Simulation summary

With PBE, we obtain for a (11-20) slab of hexagonal potassium mercury antimonide (KHgSb) in P6_3/mmc (9.6 Å film) a valence band maximum below the vacuum level of 3.9 eV.
With vdW-DF-C09, we obtain for an atomically thin sheet of α-SnO in P4/nmm (1 layer) a ΔEf of -1.3 eV per atom.
With r2SCAN, we obtain for a neutral Y monovacancy in rhombohedral yttrium scandium aluminum oxide (Y2ScAlO6) in R-3 (40-atom cell) a cell spin magnetic moment of 3 μB and a highest spin moment of any atom of 0.554 μB.
Calculations on Cu incorporated on the Ni sublattice (site 1 of 4) in tetragonal Fe-Pt-Ni compound Fe2PtNi9 in P4/mmm (11.1% Cu) with PW91 yield a mean density of states in a window of roughly ±0.4 eV centred on EF of 1.038 states/eV per atom, an electron spin polarization in an energy window around EF of -49.51 %, a cell spin magnetic moment of 10.3 μB and a highest spin moment of any atom of 2.814 μB.
With PBE+D3(BJ), we obtain for a neutral W vacancy (site 3 of 3) in W3MoS8 in Pmm2 (24-atom cell) a computed E_LUMO − E_HOMO of 0.000 eV.
Calculations on the (100) surface of GeSiO4 in Cmmm (12.3 Å film) with r2SCAN yield a computed smallest direct gap of 3.716 eV.
With PBE, we obtain for a (10-10) slab of hexagonal hafnium zirconium nitride (Hf5ZrN6) in P-62m (9.5 Å film) an E_surf of 2.5 J/m2.
Calculations on defect chalcopyrite CdIn2Se4 in I-4 with PBE yield a V/N of 30 Å^3/atom.
With PBEsol, we obtain for rhombohedral NbTaLiNaO6 in R3 a hole conductivity effective mass (directional harmonic mean) of 2.721 m0 and a Li2TaNbO6–Na2TaNbO6 mixing energy (R3 endmembers as reference) of 17.36 meV atom⁻¹.
Calculations on the (001) surface of C54 TiSi2 in Fddd (6.4 Å film) with PW91 yield an E_vac − EF of 3.8 eV. In the lab, TiSi2 (Fddd) shows a work function of 3.95 eV.
With rSCAN, we obtain for rhombohedral Al2PAs in R3m (remark: doubtful: it includes the strain energy of another functional's geometry) a ΔEf of -0.7 eV per atom.
With PBEsol, we obtain for a neutral Hg monovacancy in monoclinic mercury zinc telluride (Hg2ZnTe3) in C2 (under -2% of biaxial strain in the (100) plane (on the ordered crystal's own axes), 24-atom cell, from the pure elements) a defect formation enthalpy ΔHf of 1.1 eV.
Calculations on a neutral Se monovacancy (site 8 of 8) in trigonal tantalum tungsten molybdenum selenide (TaWMo2Se8) in P3m1 (36-atom cell) with GFN1-xTB (tight binding) yield a mean density of states in a window of roughly ±0.4 eV centred on EF of 0.322 states/eV per atom.
With PBEsol, we obtain for F incorporated on the O sublattice in rhombohedral Ti2CO in R-3m (1 in 7) a substitutional energy of 1.5 eV.
With PBE, we obtain for a (100) slab of orthorhombic indium gallium telluride (In2GaTe3) in Immm (4.3 Å film) an E_surf of 0.2 J/m2.
With PBEsol, we obtain for Nb substituting for Hf (next to 2 C and 4 N) in Hf3C2N in I4/mmm (1 in 15) a mean density of states in a window of roughly ±0.4 eV centred on EF of 0.204 states/eV per atom.
With PBE, we obtain for the (010) surface of HfZrO4 in P21/m (3.6 Å film) a valence band maximum below the vacuum level of 6.2 eV.
Calculations on the (100) surface of Na3PSe4 in P-421c (18.4 Å film) with PBE yield an E_surf of 0.2 J/m2.
With MACE-MPA-0 (machine-learned potential), we obtain for HfTi3O8 in I-42m a ΔEf of -3.2 eV per atom.
Calculations on rhombohedral indium gallium oxide (In3GaO6) in R32 with PBEsol yield a V/N of 12 Å^3/atom.
Calculations on an atomically thin sheet of monoclinic Si3GeC2O4 in C2 (2 layers) with HSE06@PBE (remark: doubtful) yield a valence band maximum below the vacuum level of 6.9 eV.
Calculations on a neutral O monovacancy in wulfenite (MoPbO4) in I4_1/a (24-atom cell, from the pure elements) with r2SCAN yield a defect formation enthalpy ΔHf of 5.2 eV.
With PBE, we obtain for tetragonal Na3SbS4 in P-42_1c (remark: doubtful: the result may have an error that comes from the set-up or the analysis) a conduction-band effective mass of 0.55 m0.
Calculations on rhombohedral AsI3 in R-3 with LDA (VWN) yield a hole conductivity effective mass (directional harmonic mean) of 0.955 m0.
With PBEsol, we obtain for tetragonal hafnium titanium carbide (Hf2TiC3) in I4/mmm a B0 of 249 GPa.
With PBE, we obtain for an orthorhombic Au-Cu-Sn compound AuCuSn2(010) slab in Imm2 (5.3 Å film) an E_vac − EF of 4.3 eV.
With r2SCAN, we obtain for Se incorporated on the Br sublattice in CsCl-type KBr (1 in 16) a length of lattice vector a of 3.978 angstrom, a ⟨dNN⟩ (dopant site, 8-fold coordination) of 3.455 angstrom and a relative change in volume per atom of 0.236 %.
With r2SCAN, we obtain for a (110) slab of tetragonal niobium arsenide (NbAs) in I4_1md (8.5 Å film) an electron affinity (EA) of 4.0 eV.
Calculations on a (100) slab of tetragonal tungsten titanium oxide (WTiO4) in I-4m2 (3.9 Å film) with PBEsol yield an E_vac − EF of 4.1 eV.
With optB88-vdW, we obtain for an orthorhombic NbZr2CN2(010) slab in Imm2 (4.5 Å film) (remark: doubtful: it includes the strain energy of another functional's geometry) an E_surf of 1.7 J/m2.
With PBEsol, we obtain for an orthorhombic NiGe(001) slab in Pnma (11.5 Å film) an E_vac − EF of 4.5 eV.
With LDA, we obtain for a trigonal Sn2GeSeTe2(11-20) slab in P3m1 (6.4 Å film) a valence band maximum below the vacuum level of 4.8 eV.